DFT results

compound; symmetry; functional; lattice thermal conductivity at 300 K by Slack's formula [W/(m K)]; lab value
Cs2SmReN4; Pmn2_1, no. 31; Slack's formula on r²SCAN's elastic constants; 0.7; -
MgAl10O16; R3m; Slack's formula on r²SCAN's elastic constants; 12.8; -
2H-CuAlO2; P63/mmc; Slack's formula on r²SCAN's elastic constants; 13.4; CuAlO2 (delafossite, R-3m): thermal conductivity 3.5 W/(m K) (298 K)
Zn2SiS2; R3m, no. 160; Slack's formula on r²SCAN's elastic constants; 6.5; -
Sc2ZrO5; Cmcm, no. 63; Slack's formula on r²SCAN's elastic constants; 6.0; -
antifluorite K2O; -; Slack's formula on r²SCAN's elastic constants; 3.3; -
ordered Cs0.5Rb0.5Al3GeSb2; Pm, no. 6; Slack's formula on r²SCAN's elastic constants; 1.6; -